Simulation summary

formula	symmetry	theory	energy of mixing ΔE$_{mix}$ (reference states: In$_{2}$NP and Al$_{2}$NP, both in space group Pmc21) [meV per atom]
Al1 In3 N2 P2	Cm, #8	PET-OMat-S (machine-learned potential)	41.77